Simulation summary

crystal	case	method	remark	transition-state energy relative to the gas-phase reactant [eV]
decomposition of surface-bound ZnI$_2$ to surface-bound ZnI and iodine adatom on Mo(110)	-	optB88-vdW//rev-vdW-DF2	the same calculation in rev-vdW-DF2 missed its lab check	-3.65
reaction Ru(CH2CHCHCH2)(PhEt)* → Ru(PhEt)* + CH2CHCHCH2* on Ru(0001) precovered with 7.5 CO per nm²	1.59 nm² cell, PhEt: ethylbenzene	optB88-vdW//rev-vdW-DF2	the same calculation in rev-vdW-DF2 missed its lab check on clean surfaces' barriers; a lower path may have been missed; only an estimate, as no saddle converged	-0.42